DFT results

Ga_Si near the SiO₂/Al₀.₂₅Ga₀.₇₅N polar-face interfaces, N-face (000-1) Al₀.₂₅Ga₀.₇₅N/a-SiO₂ interface 2, site 1.2 Å into the SiO₂, bonded to 1 N + 3 O by HSE06 (remark: one site in one model; this method missed its lab check) -> isotropic O-17 hyperfine coupling of the atom with the most spin (charge state 0) -53.9 MHz
complex of a Si vacancy and added H near the a-SiO₂/a-InGaZnO₄ heterointerface, depth in a-SiO₂ = 1.8 Å, relative to interface 1 by HSE06 (remark: one site in one model; this method missed its lab check) -> isotropic O-17 hyperfine coupling of the atom with the most spin (charge state +1) -41.0 MHz
O_i near the Al₂O₃/GaN(0001) interface, at 2.9 Å from interface 2 into amorphous Al₂O₃ (GaN (000-1), N face, against Al₂O₃), q = 0: bonded to 2 Al + 1 O, q = -2: bonded to 4 Al by HSE06 (remark: one site in one model; its depth differs with its charge; this method missed its lab check) -> isotropic O-17 hyperfine coupling of the atom with the most spin (charge state -1) -52.5 MHz
interstitial oxygen near the interface between amorphous HfO₂ and monolayer MoS₂, 0.1 Å into the monolayer MoS2 from interface 2, bonded to 3 Hf at charge +2, bonded to 3 Hf at charge -2 by HSE06+D3(BJ) (remark: one site in one model; its depth differs with its charge; this method missed its lab check) -> isotropic O-17 hyperfine coupling of the atom with the most spin (charge state -1) -49.3 MHz
near-interface Zn_Al in an a-Al₂O₃/a-InGa₃Zn₂O₈ stack, 6-coordinated site (all O) in amorphous Al₂O₃, 5.2 Å away from interface 1 by HSE06 (remark: one site in one model; this method missed its lab check) -> isotropic O-17 hyperfine coupling of the atom with the most spin (charge state 0) -42.7 MHz
interstitial oxygen near the interfaces of a ZrO₂/SiO₂ bilayer dielectric on Si(001), 0.2 Å into the amorphous SiO2 from interface 3, the second interface of SiO2 with ZrO2, bonded to 1 O + 2 Zr at charge 0, bonded to 2 Zr at charge -2 by HSE06 (remark: one site in one model; the defect moves or rebonds away from this site; its depth differs with its charge; this method missed its lab check) -> isotropic O-17 hyperfine coupling of the atom with the most spin (charge state -1) -73.9 MHz
oxygen interstitial close to the amorphous Al₂O₃/amorphous InGaZn₄O₇ interface, 5.1 Å from interface 1 in a-Al₂O₃, bonded to 3 Al for q = 0 and to 3 Al for q = -2 by HSE06 (remark: one site in one model; the defect moves or rebonds away from this site; this method missed its lab check) -> isotropic O-17 hyperfine coupling of the atom with the most spin (charge state -1) -36.8 MHz
Zn on Al's site near the interface of amorphous Al2O3 on amorphous In3GaZn2O8, 0.3 Å into the amorphous Al2O3 from interface 1, at a site bonded to 4 O by HSE06 (remark: one site in one model; this method missed its lab check) -> isotropic O-17 hyperfine coupling of the atom with the most spin (charge state 0) -36.6 MHz
oxygen interstitial close to the amorphous HfO₂/amorphous In₃GaZn₂O₈ interface, in amorphous HfO₂, 5.1 Å away from interface 1, relaxed coordination 2 × Hf + 1 × O in charge state 0 and 3 × Hf in charge state -2 by HSE06 (remark: one site in one model; this method missed its lab check) -> isotropic O-17 hyperfine coupling of the atom with the most spin (charge state -1) -54.0 MHz